* Fe₂MnGa [I4/mmm]: r²SCAN unscreened plasma energy of free electrons 2.52 eV, least unscreened plasma energy over polarisations 1.99 eV, lowest plasmon 17.84 eV, sunlight absorbed by an opaque piece 42 %, daylight through a 10 nm film 19 %, width of hyperbolic range 0.00 eV
* NdCu₄Ag [F4̄3m]: r²SCAN colour CIELAB (L*) 80, colour CIELAB (a*) -2, colour CIELAB (b*) 5, colour CIELAB (C*) 5
* Li2AgCuS2 [Ibam]: r²SCAN volume 17 Å³ per atom
* Co₆Ga₅Al [Cmmm]: r²SCAN resistivity times mean free path along worst axis 24.8 ×10⁻¹⁶ Ω m²
* Y₂SnSe [R3̄m]: r2SCAN+rVV10 mean Bader basin volume (Y) 16.8 Å³, mean Bader basin volume (Sn) 40.4 Å³, mean Bader basin volume (Se) 33.9 Å³
* Mg8Rh2In [C2/m]: r²SCAN mean Bader charge (Mg) 1.38 e, mean Bader charge (Rh) -4.15 e, mean Bader charge (In) -2.76 e
* Fe₂ZrGe [Fm3̄m]: r²SCAN electrons per atom (filled shells, Ge 4p) 3.2, band centre from the Fermi level (filled shells, Ge 4p) -3.87 eV
* Ca₂Ni₅C₃ [P4/mbm]: r²SCAN interband ε2 (0.5 eV) 35, interband ε2 (0.75 eV) 35, interband ε2 (1 eV) 23, interband ε2 (1.25 eV) 23, interband ε2 (1.5 eV) 22, interband ε2 (2 eV) 12